Calculated properties

compound  symmetry  system  theory  remark  result
YSe2  P2_1/c  without spin polarization  r²SCAN+rVV10  -  calculated minimum direct energy gap 1.14 eV
TaSiN3  Pc  -  DFT-r2SCAN  -  calculated minimum direct energy gap 1.95 eV
K3SmSb2  Ibam  -  DFT-HSE06  4f levels left out  calculated minimum direct energy gap 1.68 eV; calculated band gap in the presence of spin-orbit coupling 1.61 eV
Sc2ZrO5  P-1  -  DFT-r2SCAN  -  calculated minimum direct energy gap 4.33 eV